First-principles data

Q: What does PBE give for SnWO<sub>5</sub> (space group I4mm) (P = 3 GPa)?
A: The lattice parameter a is 5.309 angstrom, the lattice parameter c is 9.151 angstrom, the density is 4.925 g/cm3, the average nearest-neighbour interatomic distance is 1.855 angstrom, the shortest center-to-vertex distance in the O coordination polyhedron is 1.782 angstrom and the maximum first-shell bond length around oxygen is 1.998 angstrom.